Sn2AlTi5 [I4/mcm], (101) surface plane, 11.5 Å film | DFT (PBEsol) | calculated energy band gap: 0.00 eV
AlRh8 [I4/mmm], (110) surface plane, 11.3 Å film | DFT (PBEsol) | density of states within about 0.2 eV of the Fermi energy: 1.458 states/eV per atom